Computed values

DFT (PBEsol) predicts that InGaSb2 (Cm) has a mean atomic volume of 31 Å^3/atom.